DFT results

Q: What does r2SCAN+D3(BJ) give for a two-dimensional (2D) nanosheet of Sb2 Se3 [Pnma, orthorhombic] (1 ML)?
A: The electron affinity is 4.29 eV.
In experiments on Sb2 Se3 (Pnma), the electron affinity is 4.15 eV.

Task: estimate the PBE result for the (10-11) Ga3 Ge2 surface [R-3m, rhombohedral] (t_film = 5.3 Å) (remark: doubtful).
Answer: density of states within about 0.2 eV of the Fermi level 0.512 states/eV per atom